ωB97X-D3(BJ) predicts that the transition state of the gas-phase ligand exchange Pt(CH3)3Cp + Zn(C2H5)2 → Pt(C2H5)(CH3)2Cp + Zn(C2H5)(CH3) (S = 0 pathway, step 2 of 2) has a Zn-C distance (bond that the reaction forms) of 2.10 Å and a Zn-C Mayer bond order (bond that the reaction forms) of 0.69.